First-principles data

According to WC, a (110) surface slab of AlCr (ca. 11 Å thick) (remark: doubtful) has a calculated band gap of 0.00 eV.

At the r2SCAN+D3(BJ) level, NbHfSeTe<sub>3</sub> (space group Pm) shows a density of states within about 0.4 eV of the Fermi level of 0.474 states/eV per atom.

At the v2-sregTM level, the (110) surface of ZnMoZrHf (space group F-43m) (film thickness 9.3 Å) shows a calculated band gap of 0.00 eV.

At the PBEsol level, a Ga<sub>In</sub> center in InPd<sub>6</sub>Cr (space group Pmmm) (1-in-4 replacement) shows a lattice constant a of 3.885 Å, a lattice constant b of 3.894 Å, a lattice constant c of 7.793 Å, a mean distance from the doped site to its 12 nearest neighbours of 2.754 Å and a change in volume per atom of -1.023 %.

At the r2SCAN+D3(BJ) level, W<sub>6</sub>TaNb<sub>2</sub> (space group C2/m) shows a density of states within about 0.4 eV of the Fermi level of 0.447 states/eV per atom.

At the r2SCAN+rVV10 level, an Au<sub>Zn</sub> center in ZnCoTi<sub>2</sub> (space group P4/mmm) (1-in-8 replacement) (remark: doubtful: the cells may be in different spin or electronic states, so their differences needn't come from the stated change) shows a substitution energy of -2.62 eV.

At the r²SCAN level, the (100) surface of V<sub>3</sub>SrO<sub>8</sub> (space group C2/m) (film thickness 4.3 Å) shows a magnetic moment of 0.08 μB per atom.

At the r²SCAN level, a neutral P-on-Sb antisite (site 3 of 4) in InGa4PSb4 (space group R3m) (30-atom cell, from the pure elements) shows a formation energy of -0.20 eV.